Ge1 V1 Y1 (space group P4/nmm) / HSE06 / theoretical band gap 0.00 eV
Al4 B3 Ga1 N8 (space group Cm), neutral nitrogen monovacancy (site 3 of 8), 32-atom cell, from the pure elements / GGA-PBEsol / formation energy 4.60 eV
Al4 Mg1 Sr1 (space group P6/mmm), (101̄0) slab, 16.1 Å film / r2SCAN+SOC / density of states within about 0.2 eV of the Fermi level 0.573 states/eV per atom
Mg1 P2 (space group Pna2₁), neutral phosphorus monovacancy (site 2 of 2), 48-atom cell / r²SCAN / theoretical widest gap near the Fermi level 0.511 eV / theoretical gap between filled and empty levels 0.511 eV
Pd3InSn (space group C2/m) / r²SCAN / volume 17.2 Å³/atom
Ca4Rh4SnSi2GeN4 (space group Pm) / PET-OMAD-S (machine-learned potential) / formation energy -0.88 eV/atom
B1 Mo1 Ta1, (001)-oriented film, about 8 Å thick (on the ordered crystal's own axes), with W for the outermost Mo / HSE06 / work function 3.81 eV
O9 Pb2 Sr1 Ti3 (space group Pm) / r²SCAN / lattice constant a 5.694 Å / lattice constant b 3.887 Å / lattice constant c 8.817 Å
In4NP3 (space group Amm2), Ru substituting for In (next to 4 P), 1 in 16 / TM / theoretical gap between filled and empty levels 0.000 eV
As5 Ga3 In2 (space group Cm), neutral indium monovacancy, 30-atom cell, from the pure elements / r²SCAN / formation energy 3.61 eV
Ni1 O5 Ti2 (space group Cmcm), (001) slab, 14.8 Å film / r²SCAN / electron affinity 3.42 eV
Mo1 Ni1 P1 (space group Pnma), vanadium incorporated on the molybdenum sublattice, 1 in 8 / r²SCAN / density of states within about 0.4 eV of the Fermi level 0.670 states/eV per atom / spin polarisation near the Fermi level 4.86 % / net spin moment of the cell 2.249 μB / largest spin moment on one atom 1.344 μB